{"formula": "trigonal KCoNpCl6", "sg": "P312, trigonal", "xc": "r2SCAN+U+rVV10", "electron effective mass along [001] [m0]": 26}
{"formula": "orthorhombic Fe2Ni5Ir", "sg": "Pbam, orthorhombic", "case": "193Ir Mössbauer effect", "xc": "r2SCAN meta-GGA", "Ir isomer shift relative to Ir metal [mm/s]": 0.72}
{"formula": "cubic LiRaLaTeO6", "sg": "F-43m, cubic", "xc": "r2SCAN meta-GGA", "theoretical E_g^dir [eV]": 3.74, "theoretical E_g^SOC [eV]": 3.67}
{"formula": "monoclinic SrCaSb2As2", "sg": "Pm, monoclinic", "xc": "r2SCAN+rVV10", "imaginary part of the interband dielectric function at 0.5 eV": 51, "imaginary part of the interband dielectric function at 0.75 eV": 32, "imaginary part of the interband dielectric function at 1 eV": 31, "imaginary part of the interband dielectric function at 1.25 eV": 28, "imaginary part of the interband dielectric function at 1.5 eV": 30, "imaginary part of the interband dielectric function at 2 eV": 13}
{"formula": "Ba2Pt3AuGe4", "sg": "P-4m2", "xc": "r2SCAN meta-GGA", "unscreened free-electron (Drude) plasma energy [eV]": 4.38, "smallest principal Drude plasma energy ħω_p [eV]": 3.09, "lowest-energy plasmon [eV]": 12.53, "Q_LSP (−ε′/ε″) at 633 nm": 0.51, "solar absorptivity of the opaque material [%]": 39, "daylight transmittance of a 10 nm film [%]": 34}
{"formula": "tetragonal ordered ZrTe0.5Se0.5", "sg": "P4mm, tetragonal", "xc": "r2SCAN meta-GGA", "Fermi-level density of states g(E_F) in the presence of SOC [per eV per atom]": 0.55}
{"formula": "DyAgSe2", "sg": "P212121", "xc": "r2SCAN shifted to the HSE06 gap", "index of refraction for a-polarized light (589 nm)": 2.95, "b-axis refractive index at 589 nm": 3.04, "n (E ∥ c, λ = 589 nm)": 3.03}
{"formula": "monoclinic NaAc2MnO6", "sg": "P21/c, monoclinic", "xc": "r2SCAN+U", "magnitude of m_s(Mn) with SOC [μB]": 2.53, "magnitude of m_s(O) with SOC [μB]": 0.14, "total spin moment M_spin with spin–orbit coupling (SOC) [μB per formula unit]": 2.04}